Computed values

amorphous In-Ga-Zn-O (In:Ga:Zn = 3:1:2), O atom (bonded to 3 In and 1 Ga; 3.87 Å from the defect) at an O vacancy holding one H (charge +1; as H on metal; the missing O was bonded to 1 In and 2 Zn; nearest metals Zn at 1.9 Å, Zn at 2.0 Å, In at 2.1 Å, In at 3.3 Å and Ga at 3.4 Å) | r²SCAN (remark: such values missed their lab check; a learned potential made the glass) | electric quadrupole coupling constant C_Q of the O-17 nucleus: -2.59 MHz | EFG tensor asymmetry: 0.77
amorphous In-Ga-Zn-O (In:Ga:Zn = 4:1:1), O atom (bonded to 4 In; 3.94 Å from the defect) at an O vacancy holding two H (charge 0; as two H on metals; the missing O was bonded to 4 In; nearest metals In at 2.1 Å, In at 2.2 Å, In at 2.3 Å, In at 2.4 Å and Ga at 3.2 Å) | r²SCAN (remark: such values missed their lab check; a learned potential made the glass) | electric quadrupole coupling constant C_Q of the O-17 nucleus: 1.68 MHz | EFG tensor asymmetry: 0.89
amorphous In-Ga-Zn oxide (In:Ga:Zn = 1:1:4), O atom (bonded to 4 Zn at 1.90 to 2.27 Å), defect-free, quenched sample 5 | LAK on r2SCAN geometries (remark: such values missed their lab check; a learned potential made the glass) | electric quadrupole coupling constant C_Q of the O-17 nucleus: -1.95 MHz
amorphous In-Ga-Zn-O (In:Ga:Zn = 2:3:1), O atom (bonded to 1 In and 2 Ga; 2.88 Å from the defect) at an O vacancy holding two H (charge +2; as one H on metal and a hydroxyl; the missing O was bonded to 1 In and 2 Ga; nearest metals Ga at 1.9 Å, In at 2.1 Å, Ga at 2.5 Å, In at 3.1 Å and Ga at 3.5 Å) | HSE06 on r2SCAN geometries (remark: such values missed their lab check; a learned potential made the glass) | electric quadrupole coupling constant C_Q of the O-17 nucleus: 4.40 MHz
amorphous ternary oxide containing gallium and zinc in a mole ratio of 1 to 1, O atom (bonded to 1 Ga and 2 Zn; 3.86 Å from the defect) at interstitial H (charge +1; as a hydroxyl; nearest metals Zn at 2.3 Å, Zn at 2.3 Å, Ga at 2.4 Å, Zn at 2.5 Å and Ga at 3.0 Å) | LAK on r2SCAN geometries (remark: such values missed their lab check; a learned potential made the glass) | electric quadrupole coupling constant C_Q of the O-17 nucleus: 3.64 MHz
amorphous In-Ga-Zn-O (In:Ga:Zn = 1:4:1), O atom (bonded to 2 Ga and 1 Zn; to 2 Ga and 2 Zn without the defect; 2.70 Å from the defect) at interstitial H (charge -1; as H on metal; nearest metals In at 1.9 Å, Ga at 1.9 Å, Zn at 2.6 Å, Ga at 2.8 Å and Zn at 3.1 Å) | r²SCAN (remark: such values missed their lab check; a learned potential made the glass; usually not the lowest form at this charge; includes a lasting rearrangement of the glass) | electric quadrupole coupling constant C_Q of the O-17 nucleus: 5.31 MHz | EFG tensor asymmetry: 0.50
amorphous ternary oxide containing indium and gallium in a mole ratio of 1 to 1, O atom (bonded to 2 In and 1 Ga at 1.85 to 2.22 Å), defect-free, melt-quenched sample 8 | r2SCAN with semicore states (remark: such values missed their lab check; a learned potential made the glass) | electric quadrupole coupling constant C_Q of the O-17 nucleus: 4.49 MHz
amorphous ternary oxide containing indium and gallium in a mole ratio of 3 to 1, O atom (bonded to 2 In and 1 Ga at 1.82 to 2.23 Å), defect-free, melt-quenched sample 8 | LAK on r2SCAN geometries (remark: such values missed their lab check; a learned potential made the glass) | electric quadrupole coupling constant C_Q of the O-17 nucleus: 4.92 MHz
amorphous In-Ga-Zn oxide (In:Ga:Zn = 2:1:3), O atom (bonded to 1 In and 3 Zn; 2.95 Å from the defect) at an O vacancy holding two H (charge 0; as two H on metals; the missing O was bonded to 4 In; nearest metals In at 2.2 Å, In at 2.3 Å, In at 2.4 Å, In at 2.8 Å and Zn at 3.0 Å) | LAK on r2SCAN geometries (remark: such values missed their lab check; a learned potential made the glass) | electric quadrupole coupling constant C_Q of the O-17 nucleus: -1.79 MHz
amorphous In-Ga-Zn oxide (In:Ga:Zn = 1:2:1), O atom (bonded to 2 Ga and 1 Zn; 2.82 Å from the defect) at an O vacancy holding two H (charge +2; as one H on metal and a hydroxyl; the missing O was bonded to 2 Ga and 1 Zn; nearest metals Ga at 1.6 Å, Zn at 2.7 Å, Ga at 2.8 Å, Ga at 2.8 Å and Ga at 3.1 Å) | LAK on r2SCAN geometries (remark: such values missed their lab check; a learned potential made the glass) | electric quadrupole coupling constant C_Q of the O-17 nucleus: 5.54 MHz
amorphous In-Ga-Zn-O (In:Ga:Zn = 2:1:1), O atom (neighbours Ga at 1.87 Å (which has 4 O), In at 2.14 Å (6 O), In at 2.24 Å (5 O), In at 2.32 Å (4 O); 2.65 Å from the defect) at an O vacancy with one H 2.9 Å away (charge -1; as H on metal; the missing O was bonded to 2 In, 1 Ga and 1 Zn; the metals nearest to the vacant site are Ga at 1.6 Å, In at 1.9 Å, Zn at 2.3 Å, In at 2.3 Å and Zn at 3.0 Å) | r²SCAN (remark: such values missed their lab check; a learned potential made the glass; it may ionize in a larger cell; metals trap two of the electrons, and in HSE06 such forms are almost never as stable as charge +1) | electric quadrupole coupling constant C_Q of the O-17 nucleus: -2.33 MHz | EFG tensor asymmetry: 0.86
amorphous ternary oxide containing indium and gallium in a mole ratio of 1 to 2, O atom (bonded to 1 In and 2 Ga; 3.09 Å from the defect) at an O vacancy (charge 0; the missing O was bonded to 1 In and 2 Ga; nearest metals Ga at 1.7 Å, In at 1.8 Å, Ga at 2.4 Å, Ga at 3.4 Å and Ga at 3.4 Å) | r²SCAN (remark: such values missed their lab check; a learned potential made the glass; it may ionize in a larger cell) | electric quadrupole coupling constant C_Q of the O-17 nucleus: -4.27 MHz | EFG tensor asymmetry: 0.52
non-crystalline In2O3, O atom (bonded to 4 In; 2.49 Å from the defect) at an O vacancy holding two H (charge 0; as two H on metals; the missing O was bonded to 4 In; nearest metals In at 2.0 Å, In at 2.2 Å, In at 2.3 Å, In at 2.4 Å and In at 3.3 Å) | r²SCAN (remark: such values missed their lab check; a learned potential made the glass) | electric quadrupole coupling constant C_Q of the O-17 nucleus: 1.72 MHz | EFG tensor asymmetry: 0.68
amorphous Ga-Zn oxide (Ga:Zn = 5:1), O atom (bonded to 3 Ga at 1.82 to 1.93 Å), defect-free, quenched sample 7 | LAK on r2SCAN geometries (remark: such values missed their lab check; a learned potential made the glass) | electric quadrupole coupling constant C_Q of the O-17 nucleus: 5.95 MHz
amorphous In-Ga oxide (In:Ga = 2:1), O atom (bonded to 1 In and 2 Ga; to 2 In and 2 Ga without the defect; 2.61 Å from the defect) at interstitial H (charge -1; as a hydroxyl; nearest metals In at 2.6 Å, In at 2.6 Å, In at 2.6 Å, Ga at 2.8 Å and In at 2.9 Å) | r²SCAN (remark: such values missed their lab check; a learned potential made the glass; it may ionize in a larger cell; metals trap two of the electrons, and in HSE06 such forms are almost never as stable as charge +1) | electric quadrupole coupling constant C_Q of the O-17 nucleus: 5.15 MHz | EFG tensor asymmetry: 0.24
amorphous In-Ga-Zn-O (In:Ga:Zn = 3:2:1), O atom (bonded to 2 In and 1 Zn; to 2 In and 2 Zn without the defect; 3.17 Å from the defect) at an O vacancy (charge +2; the missing O was bonded to 1 In, 1 Ga and 2 Zn; nearest metals Ga at 2.3 Å, Zn at 2.3 Å, Zn at 2.5 Å, In at 2.6 Å and Zn at 3.1 Å) | LAK on r2SCAN geometries (remark: such values missed their lab check; a learned potential made the glass) | electric quadrupole coupling constant C_Q of the O-17 nucleus: 4.73 MHz
amorphous ternary oxide containing indium and zinc in a mole ratio of 2 to 1, O atom (bonded to 2 In and 2 Zn at 1.94 to 2.19 Å), defect-free, melt-quenched sample 3 | r2SCAN with semicore states (remark: such values missed their lab check; a learned potential made the glass) | electric quadrupole coupling constant C_Q of the O-17 nucleus: 1.46 MHz
amorphous Ga-Zn oxide (Ga:Zn = 1:2), O atom (bonded to 2 Ga and 2 Zn; 3.63 Å from the defect) at an O vacancy holding two H (charge +2; as one H on metal and a hydroxyl; the missing O was bonded to 1 Ga and 3 Zn; nearest metals Ga at 1.7 Å, Zn at 2.1 Å, Zn at 2.3 Å, Zn at 2.9 Å and Ga at 3.4 Å) | HSE06 on r2SCAN geometries (remark: such values missed their lab check; a learned potential made the glass) | electric quadrupole coupling constant C_Q of the O-17 nucleus: -2.52 MHz
amorphous In-Ga-Zn-O (In:Ga:Zn = 1:3:6), O atom (bonded to 3 Zn at 1.86 to 1.89 Å), defect-free, melt-quenched sample 7 | r2SCAN with semicore states (remark: such values missed their lab check; a learned potential made the glass) | electric quadrupole coupling constant C_Q of the O-17 nucleus: 4.37 MHz
amorphous ternary oxide containing gallium and zinc in a mole ratio of 2 to 1, O atom (bonded to 2 Ga and 1 Zn; 3.14 Å from the defect) at an O vacancy holding one H (charge +1; as H on metal; the missing O was bonded to 2 Ga and 1 Zn; nearest metals Ga at 1.6 Å, Zn at 2.4 Å, Ga at 2.4 Å, Ga at 3.1 Å and Ga at 3.1 Å) | r²SCAN (remark: such values missed their lab check; a learned potential made the glass) | electric quadrupole coupling constant C_Q of the O-17 nucleus: 4.85 MHz | EFG tensor asymmetry: 0.27
amorphous ternary oxide containing indium and zinc in a mole ratio of 1 to 1, O atom (bonded to 3 In and 1 Zn; 2.92 Å from the defect) at an O vacancy holding one H (charge +1; as H on metal; the missing O was bonded to 2 In and 2 Zn; nearest metals Zn at 1.9 Å, In at 2.1 Å, In at 2.2 Å, Zn at 2.3 Å and Zn at 3.0 Å) | HSE06 on r2SCAN geometries (remark: such values missed their lab check; a learned potential made the glass) | electric quadrupole coupling constant C_Q of the O-17 nucleus: -2.07 MHz
low-density a-InGaZnO4 (ρ = 4.75 g/cm³), O atom (bonded to 1 In, 1 Ga and 1 Zn; 3.29 Å from the defect) at an O vacancy (charge 0; the missing O was bonded to 2 In and 1 Ga; nearest metals In at 1.5 Å, Ga at 1.7 Å, Zn at 2.5 Å, In at 2.7 Å and Ga at 3.0 Å) | r²SCAN (remark: such values missed their lab check; a learned potential made the glass; includes a lasting rearrangement of the glass) | electric quadrupole coupling constant C_Q of the O-17 nucleus: 4.98 MHz | EFG tensor asymmetry: 0.40
amorphous In-Ga-Zn-O (In:Ga:Zn = 3:1:1), O atom (bonded to 3 In and 1 Ga; 3.94 Å from the defect) at interstitial H (charge -1; as H on metal; nearest metals In at 1.8 Å, In at 2.0 Å, Ga at 3.2 Å, Zn at 3.3 Å and Ga at 3.5 Å) | LAK on r2SCAN geometries (remark: such values missed their lab check; a learned potential made the glass; usually not the lowest form at this charge) | electric quadrupole coupling constant C_Q of the O-17 nucleus: -3.13 MHz
amorphous In-Zn oxide (In:Zn = 1:2), O atom (bonded to 4 Zn; 3.76 Å from the defect) at an O vacancy holding two H (charge +2; as one H on metal and a hydroxyl; the missing O was bonded to 1 In and 3 Zn; nearest metals Zn at 1.7 Å, In at 1.9 Å, Zn at 2.2 Å, Zn at 2.7 Å and In at 3.3 Å) | r²SCAN (remark: such values missed their lab check; a learned potential made the glass) | electric quadrupole coupling constant C_Q of the O-17 nucleus: 1.94 MHz | EFG tensor asymmetry: 0.45